compound, symmetry, method, result
triclinic C12H12BN8O4PbRe, #2, r²SCAN+rVV10 shifted to the HSE06 gap, "principal refractive index at 589 nm (51° from a) 1.82; n (λ = 589 nm, E at 47° to b) 1.85; principal refractive index at 589 nm (43° from a) 1.91"
Co4Rh3, I4/mmm, r2SCAN, reflectance at a wavelength of 450 nm 66 %; reflectance at a wavelength of 550 nm 68 %; reflectance at a wavelength of 633 nm 70 %; reflectance at a wavelength of 650 nm 71 %